DFT results

Crystal	Case	Functional	Result
isolated neutral Cu–Br diatomic system	spin-polarized (unrestricted), lowest state found	scalar-relativistic r2SCAN	expectation value of the total spin-squared operator S² at r = 2 Å 0.00
isolated neutral Si–Au diatomic system	spin-polarized (unrestricted), lowest state found	scalar-relativistic r2SCAN	expectation value of the total spin-squared operator S² at r = 0.25 Å 0.76; expectation value of the total spin-squared operator S² at r = 0.3 Å 0.75; expectation value of the total spin-squared operator S² at r = 0.35 Å 0.76; expectation value of the total spin-squared operator S² at r = 0.4 Å 0.76; expectation value of the total spin-squared operator S² at r = 0.45 Å 0.76; expectation value of the total spin-squared operator S² at r = 0.5 Å 0.76
isolated neutral Cl–Rb diatomic system	spin-polarized (unrestricted), lowest state found	scalar-relativistic r2SCAN	expectation value of the total spin-squared operator S² at r = 1.8 Å 0.00; expectation value of the total spin-squared operator S² at r = 2 Å 0.00; expectation value of the total spin-squared operator S² at r = 2.2 Å 0.00
isolated neutral P–Ta diatomic system	spin-polarized (unrestricted), lowest state found	scalar-relativistic r2SCAN	expectation value of the total spin-squared operator S² at r = 0.6 Å 0.00; expectation value of the total spin-squared operator S² at r = 0.7 Å 0.00; expectation value of the total spin-squared operator S² at r = 0.8 Å 0.00; expectation value of the total spin-squared operator S² at r = 0.9 Å 0.00; expectation value of the total spin-squared operator S² at r = 1 Å 2.01; expectation value of the total spin-squared operator S² at r = 1.1 Å 2.18
isolated neutral Ti–As diatomic system	spin-polarized (unrestricted), lowest state found	scalar-relativistic r2SCAN	expectation value of the total spin-squared operator S² at r = 2 Å 0.81
isolated neutral Nb–Tc diatomic system	spin-polarized (unrestricted), lowest state found	scalar-relativistic r2SCAN	expectation value of the total spin-squared operator S² at r = 0.3 Å 2.01; expectation value of the total spin-squared operator S² at r = 0.35 Å 0.00; expectation value of the total spin-squared operator S² at r = 0.4 Å 1.73; expectation value of the total spin-squared operator S² at r = 0.45 Å 2.00; expectation value of the total spin-squared operator S² at r = 0.5 Å 2.02; expectation value of the total spin-squared operator S² at r = 0.6 Å 2.01
isolated neutral Si–Mn diatomic system	spin-polarized (unrestricted), lowest state found	scalar-relativistic r2SCAN	expectation value of the total spin-squared operator S² at r = 0.45 Å 0.76; expectation value of the total spin-squared operator S² at r = 0.5 Å 0.76; expectation value of the total spin-squared operator S² at r = 0.6 Å 0.76; expectation value of the total spin-squared operator S² at r = 0.7 Å 0.76; expectation value of the total spin-squared operator S² at r = 0.8 Å 0.76; expectation value of the total spin-squared operator S² at r = 0.9 Å 0.76
an isolated pair of neutral Ta and Os atoms	lowest electronic state found, spin-unrestricted	scalar-relativistic r2SCAN	expectation value of the total spin-squared operator S² at r = 1 Å 1.12; expectation value of the total spin-squared operator S² at r = 1.1 Å 1.06; expectation value of the total spin-squared operator S² at r = 1.2 Å 0.75; expectation value of the total spin-squared operator S² at r = 1.3 Å 0.75; expectation value of the total spin-squared operator S² at r = 1.4 Å 0.76; expectation value of the total spin-squared operator S² at r = 1.5 Å 0.76
isolated neutral Ni–Ru diatomic system	spin-polarized (unrestricted), lowest state found	scalar-relativistic r2SCAN	expectation value of the total spin-squared operator S² at r = 1.3 Å 2.09; expectation value of the total spin-squared operator S² at r = 1.4 Å 2.02; expectation value of the total spin-squared operator S² at r = 1.5 Å 2.01; expectation value of the total spin-squared operator S² at r = 1.6 Å 6.02; expectation value of the total spin-squared operator S² at r = 1.8 Å 6.04; expectation value of the total spin-squared operator S² at r = 2 Å 6.06
isolated neutral F–Ba diatomic system	spin-polarized (unrestricted), lowest state found	scalar-relativistic r2SCAN	expectation value of the total spin-squared operator S² at r = 1.8 Å 0.75
isolated neutral P–Ru diatomic system	spin-polarized (unrestricted), lowest state found	scalar-relativistic r2SCAN	expectation value of the total spin-squared operator S² at r = 1.8 Å 0.79; expectation value of the total spin-squared operator S² at r = 2 Å 3.82
isolated neutral Tc–Ta diatomic system	spin-polarized (unrestricted), lowest state found	scalar-relativistic r2SCAN	expectation value of the total spin-squared operator S² at r = 0.8 Å 0.79; expectation value of the total spin-squared operator S² at r = 0.9 Å 0.53; expectation value of the total spin-squared operator S² at r = 1 Å 0.45; expectation value of the total spin-squared operator S² at r = 1.1 Å 0.46; expectation value of the total spin-squared operator S² at r = 1.2 Å 0.48; expectation value of the total spin-squared operator S² at r = 1.3 Å 0.44
isolated neutral As–Pt diatomic system	spin-polarized (unrestricted), lowest state found	scalar-relativistic r2SCAN	expectation value of the total spin-squared operator S² at r = 0.8 Å 0.75; expectation value of the total spin-squared operator S² at r = 0.9 Å 0.75; expectation value of the total spin-squared operator S² at r = 1 Å 3.76; expectation value of the total spin-squared operator S² at r = 1.1 Å 3.76; expectation value of the total spin-squared operator S² at r = 1.2 Å 0.76; expectation value of the total spin-squared operator S² at r = 1.3 Å 0.76
isolated system of two neutral hafnium atoms	spin-polarized (unrestricted), lowest state found	scalar-relativistic r2SCAN	expectation value of the total spin-squared operator S² at r = 1.5 Å 1.01; expectation value of the total spin-squared operator S² at r = 1.6 Å 1.01; expectation value of the total spin-squared operator S² at r = 1.8 Å 2.01; expectation value of the total spin-squared operator S² at r = 2 Å 2.03; expectation value of the total spin-squared operator S² at r = 2.2 Å 2.04
an isolated pair of neutral C and K atoms	lowest electronic state found, spin-unrestricted	scalar-relativistic r2SCAN	expectation value of the total spin-squared operator S² at r = 0.1 Å 0.75; expectation value of the total spin-squared operator S² at r = 0.125 Å 0.75; expectation value of the total spin-squared operator S² at r = 0.15 Å 0.75; expectation value of the total spin-squared operator S² at r = 0.2 Å 0.75; expectation value of the total spin-squared operator S² at r = 0.25 Å 0.75; expectation value of the total spin-squared operator S² at r = 0.3 Å 0.75
isolated neutral Cd–In diatomic system	spin-polarized (unrestricted), lowest state found	scalar-relativistic r2SCAN	expectation value of the total spin-squared operator S² at r = 1.4 Å 3.76; expectation value of the total spin-squared operator S² at r = 1.5 Å 3.76; expectation value of the total spin-squared operator S² at r = 1.6 Å 0.76; expectation value of the total spin-squared operator S² at r = 1.8 Å 0.76; expectation value of the total spin-squared operator S² at r = 2 Å 0.76; expectation value of the total spin-squared operator S² at r = 2.2 Å 0.76
isolated neutral Cu–Zr diatomic system	spin-polarized (unrestricted), lowest state found	scalar-relativistic r2SCAN	expectation value of the total spin-squared operator S² at r = 0.25 Å 0.75; expectation value of the total spin-squared operator S² at r = 0.3 Å 0.76; expectation value of the total spin-squared operator S² at r = 0.35 Å 0.75; expectation value of the total spin-squared operator S² at r = 0.4 Å 0.75; expectation value of the total spin-squared operator S² at r = 0.45 Å 0.76; expectation value of the total spin-squared operator S² at r = 0.5 Å 0.76
isolated neutral O–Bi diatomic system	spin-polarized (unrestricted), lowest state found	scalar-relativistic r2SCAN	expectation value of the total spin-squared operator S² at r = 1.1 Å 0.75; expectation value of the total spin-squared operator S² at r = 1.2 Å 0.75; expectation value of the total spin-squared operator S² at r = 1.3 Å 0.75; expectation value of the total spin-squared operator S² at r = 1.4 Å 0.75; expectation value of the total spin-squared operator S² at r = 1.5 Å 0.75; expectation value of the total spin-squared operator S² at r = 1.6 Å 0.75
isolated neutral Sb–Bi diatomic system	spin-polarized (unrestricted), lowest state found	scalar-relativistic r2SCAN	expectation value of the total spin-squared operator S² at r = 0.9 Å 0.44; expectation value of the total spin-squared operator S² at r = 1 Å 0.00; expectation value of the total spin-squared operator S² at r = 1.1 Å 0.00; expectation value of the total spin-squared operator S² at r = 1.2 Å 0.00; expectation value of the total spin-squared operator S² at r = 1.3 Å 0.00; expectation value of the total spin-squared operator S² at r = 1.4 Å 0.00
isolated neutral Cr–Zr diatomic system	spin-polarized (unrestricted), lowest state found	scalar-relativistic r2SCAN	expectation value of the total spin-squared operator S² at r = 0.25 Å 2.01; expectation value of the total spin-squared operator S² at r = 0.3 Å 2.30; expectation value of the total spin-squared operator S² at r = 0.35 Å 6.01; expectation value of the total spin-squared operator S² at r = 0.4 Å 6.01; expectation value of the total spin-squared operator S² at r = 0.45 Å 2.01; expectation value of the total spin-squared operator S² at r = 0.5 Å 0.00
isolated neutral Ni–Pt diatomic system	spin-polarized (unrestricted), lowest state found	scalar-relativistic r2SCAN	expectation value of the total spin-squared operator S² at r = 0.35 Å 0.00; expectation value of the total spin-squared operator S² at r = 0.4 Å 0.00; expectation value of the total spin-squared operator S² at r = 0.45 Å 0.00; expectation value of the total spin-squared operator S² at r = 0.5 Å 0.00; expectation value of the total spin-squared operator S² at r = 0.6 Å 0.00; expectation value of the total spin-squared operator S² at r = 0.7 Å 0.00
isolated neutral Mg–Br diatomic system	spin-polarized (unrestricted), lowest state found	scalar-relativistic r2SCAN	expectation value of the total spin-squared operator S² at r = 2 Å 0.75; expectation value of the total spin-squared operator S² at r = 2.2 Å 0.75
isolated neutral F–Sn diatomic system	spin-polarized (unrestricted), lowest state found	scalar-relativistic r2SCAN	expectation value of the total spin-squared operator S² at r = 0.5 Å 3.76; expectation value of the total spin-squared operator S² at r = 0.6 Å 0.75; expectation value of the total spin-squared operator S² at r = 0.7 Å 0.76; expectation value of the total spin-squared operator S² at r = 0.8 Å 0.76; expectation value of the total spin-squared operator S² at r = 0.9 Å 3.75; expectation value of the total spin-squared operator S² at r = 1 Å 3.75
isolated neutral Ni–Ag diatomic system	spin-polarized (unrestricted), lowest state found	scalar-relativistic r2SCAN	expectation value of the total spin-squared operator S² at r = 2.2 Å 0.81
isolated neutral O–Ti diatomic system	spin-polarized (unrestricted), lowest state found	scalar-relativistic r2SCAN	expectation value of the total spin-squared operator S² at r = 0.9 Å 2.00; expectation value of the total spin-squared operator S² at r = 1 Å 2.00; expectation value of the total spin-squared operator S² at r = 1.1 Å 2.00; expectation value of the total spin-squared operator S² at r = 1.2 Å 2.00; expectation value of the total spin-squared operator S² at r = 1.3 Å 2.00; expectation value of the total spin-squared operator S² at r = 1.4 Å 2.01
isolated neutral P–Zn diatomic system	spin-polarized (unrestricted), lowest state found	scalar-relativistic r2SCAN	expectation value of the total spin-squared operator S² at r = 1.8 Å 0.76; expectation value of the total spin-squared operator S² at r = 2 Å 0.76; expectation value of the total spin-squared operator S² at r = 2.2 Å 3.76
isolated neutral Cl–Tc diatomic system	spin-polarized (unrestricted), lowest state found	scalar-relativistic r2SCAN	expectation value of the total spin-squared operator S² at r = 2 Å 6.02
an isolated pair of neutral H and Zr atoms	lowest electronic state found, spin-unrestricted	scalar-relativistic r2SCAN	expectation value of the total spin-squared operator S² at r = 0.6 Å 3.76; expectation value of the total spin-squared operator S² at r = 0.7 Å 3.76; expectation value of the total spin-squared operator S² at r = 0.8 Å 1.31; expectation value of the total spin-squared operator S² at r = 0.9 Å 1.35; expectation value of the total spin-squared operator S² at r = 1 Å 1.39; expectation value of the total spin-squared operator S² at r = 1.1 Å 1.44
isolated neutral Ge–Kr diatomic system	spin-polarized (unrestricted), lowest state found	scalar-relativistic r2SCAN	expectation value of the total spin-squared operator S² at r = 0.6 Å 6.01; expectation value of the total spin-squared operator S² at r = 0.7 Å 2.02; expectation value of the total spin-squared operator S² at r = 0.8 Å 2.01; expectation value of the total spin-squared operator S² at r = 0.9 Å 2.01; expectation value of the total spin-squared operator S² at r = 1 Å 2.01; expectation value of the total spin-squared operator S² at r = 1.1 Å 2.01
isolated neutral Al–Si diatomic system	spin-polarized (unrestricted), lowest state found	scalar-relativistic r2SCAN	expectation value of the total spin-squared operator S² at r = 0.4 Å 1.48; expectation value of the total spin-squared operator S² at r = 0.45 Å 0.76; expectation value of the total spin-squared operator S² at r = 0.5 Å 0.76; expectation value of the total spin-squared operator S² at r = 0.6 Å 0.76; expectation value of the total spin-squared operator S² at r = 0.7 Å 0.76; expectation value of the total spin-squared operator S² at r = 0.8 Å 0.76
isolated neutral Al–Hg diatomic system	spin-polarized (unrestricted), lowest state found	scalar-relativistic r2SCAN	expectation value of the total spin-squared operator S² at r = 0.25 Å 0.76; expectation value of the total spin-squared operator S² at r = 0.3 Å 0.75; expectation value of the total spin-squared operator S² at r = 0.35 Å 0.75; expectation value of the total spin-squared operator S² at r = 0.4 Å 0.76; expectation value of the total spin-squared operator S² at r = 0.45 Å 0.76; expectation value of the total spin-squared operator S² at r = 0.5 Å 0.76
isolated neutral V–Ru diatomic system	spin-polarized (unrestricted), lowest state found	scalar-relativistic r2SCAN	expectation value of the total spin-squared operator S² at r = 0.25 Å 0.76; expectation value of the total spin-squared operator S² at r = 0.3 Å 0.77; expectation value of the total spin-squared operator S² at r = 0.35 Å 0.75; expectation value of the total spin-squared operator S² at r = 0.4 Å 0.76; expectation value of the total spin-squared operator S² at r = 0.45 Å 0.76; expectation value of the total spin-squared operator S² at r = 0.5 Å 3.75